Simulation summary

We ran PET-OMat-S (machine-learned potential) on wurtzite GaSb (space group P6₃mc, no. 186) (biaxial ε_∥ = +1%, (101̄0) plane) and found that its energy relative to the unstrained cell is 1.668 meV/atom and its mean in-plane stress, positive in tension is 0.884 GPa. We ran rev-vdW-DF2 on h-BN (biaxial ε_∥ = +1.5%, (0001) plane) and found that its energy relative to the unstrained cell is 12.78 meV/atom and its mean in-plane stress, positive in tension is 15.06 GPa. When LuO₃Y (space group P6₃/mmc, no. 194) (-2.4% [0001] uniaxial strain) is calculated with PBEsol, the energy relative to the unstrained cell is 4.782 meV/atom and the uniaxial stress, positive in tension is -4.189 GPa. When zinc-blende GaN (biaxial ε_∥ = +3%, (001) plane) is calculated with PBEsol, the energy relative to the unstrained cell is 15.34 meV/atom and the mean in-plane stress, positive in tension is 6.962 GPa. When α-FeHO₂ (biaxial ε_∥ = +3%, (010) plane) is calculated with SevenNet-0 (machine-learned potential), the energy relative to the unstrained cell is 10.34 meV/atom and the mean in-plane stress, positive in tension is 5.806 GPa. We ran SevenNet-0 (machine-learned potential) on Ba₂O₆SnZr (space group P4/mmm, no. 123) (+2.4% biaxial (110) strain at constant perpendicular cell length) and found that its energy relative to the unstrained cell is 17.57 meV/atom and its mean in-plane stress, positive in tension is 7.332 GPa. When MgVPCl (space group P4/mmm) (-1.5% biaxial strain in the (001) plane) is calculated with PBE, the energy relative to the unstrained cell is 3.969 meV/atom and the mean in-plane stress, positive in tension is -2.632 GPa. When HgS₄Se₂Zn₅ (space group Cm, no. 8) (biaxial ε_∥ = +1%, (001) plane) is calculated with SevenNet-0+D3(BJ) (machine-learned potential), the energy relative to the unstrained cell is 1.561 meV/atom and the mean in-plane stress, positive in tension is 1.148 GPa.